First-principles data

With rev-vdW-DF2, we obtain for a neutral Al-on-Nb antisite (next to 3 Al, 6 Co, 6 Mn and 1 Nb) in Nb3Mn5Co3Al [P3m1] (36-atom cell) (remark: doubtful) a net spin moment of the cell of 2.618 μB. Calculations on a (110) slab of SnPb$_4$SSe$_4$ [C2/m, #12] (8.1 Å film) with HSE yield a calculated smallest direct gap of 1.553 eV. Calculations on the neutral $\mathrm{V_{Pt}}$ defect (next to 6 Ag and 6 Pt) in Ag$_2$Pt$_3$ [R$\bar{3}$m, #166] (35-atom cell, Pt-rich) with optB88-vdW (remark: doubtful: it includes the strain energy of another functional's geometry) yield a formation energy of 1.64 eV. With HSE, we obtain for the (100) surface of FePt3Ga [C2/c] (8.7 Å film) a calculated band gap of 0.00 eV. Calculations on the $\mathrm{Cu_{Si}}$ defect in Sc$_5$Si$_3$ [P6$_3$/mcm, #193] (1 in 12) with HISS yield a density of states within about 0.4 eV of the Fermi level of 0.481 states/eV per atom. Calculations on a (11$\bar{2}$0) slab of CuAg$_6$ [R$\bar{3}$m, #166] (5.7 Å film) with GGA-PBEsol yield a work function of 4.29 eV. Calculations on Ti$_4$O$_5$ [I4/m, #87] with PET-OMat-S (machine-learned potential) yield a volume of 10.2 Å³/atom. Calculations on a (100) slab of NiRb$_2$Cl$_5$ [I4mm, #107] (7.0 Å film) with HSE yield an electron affinity of 5.62 eV.